Simulation summary

LDA gives PtWSe₂Te₂ in P3m1 (remark: doubtful: it includes the strain energy of another functional's geometry) an energy of formation of -0.14 eV per atom.

r²SCAN gives Zn₃SiSe in P3m1 an energy of formation of -0.01 eV per atom.